DFT results

Compound & Space group & Theory & Surface energy [J/m^2] \\
\hline
(10$\bar{1}$4)-oriented GaBiO$_3$ surface & R3c & DFT-r2SCAN & 1.0 \\